compound & symmetry & case & functional & remark & result \\
\hline
tetragonal BaTiO3 & P4mm & interstitial N & DFT (r2SCAN) & the perfect host is probably unstable at 0 K & nearest-neighbour N–O distance, charge state +3 1.28 Å; nearest-neighbour N–O distance, charge state +2 1.37 Å; nearest-neighbour N–O distance, charge state 0 1.31 Å; nearest-neighbour N–O distance, charge state -1 1.40 Å \\
Ru(0001), with a quarter layer of O in hcp hollows (2×2) & - & C atom (in C8H13Pt; bonded to H, 2 C and Pt; one of 4 alike) of the adsorbed product of the step Pt(MeCp)Me3 → Pt(MeCp)Me2* + Me*, coverage 0.99 per nm² & r²SCAN ΔSCF on r²SCAN+rVV10 geometries & not checked against measurements; the product may have lower forms & core-level C 1s binding-energy shift (relative to C bonded to H, 2 C and Pt in gaseous Pt(MeCp)Me3, 1.43, 1.43 and 2.33 Å from its heavy neighbours, after adding the adsorbate-free surface's work function) -0.35 eV; initial-state part of the C 1s shift (relative to C bonded to H, 2 C and Pt in gaseous Pt(MeCp)Me3, 1.43, 1.43 and 2.33 Å from its heavy neighbours, after adding the adsorbate-free surface's work function) 1.70 eV; final-state (screening) part of the C 1s shift (relative to C bonded to H, 2 C and Pt in gaseous Pt(MeCp)Me3, 1.43, 1.43 and 2.33 Å from its heavy neighbours, after adding the adsorbate-free surface's work function) -2.05 eV \\